Computed values

Crystal; System; Functional; Remark; Surface stress σs parallel to the 4.95 Å side of the cell (+ tensile, − compressive) [N/m]; Surface stress τ transverse to the 4.95 Å unit-cell edge (τ > 0 tensile) [N/m]; Unsigned shear surface stress along the cell's 4.95 Å side [N/m]
a free-standing (001) film of 4 cation layers cut from non-polar orthorhombic (Pbcn) Hf0.5Zr0.5O2; indexed on a 5.0 × 5.7 × 5.2 Å cell, Hf and Zr in alternate planes, bare; r²SCAN+rVV10; not checked against measurements; 1.09; -1.61; 0.02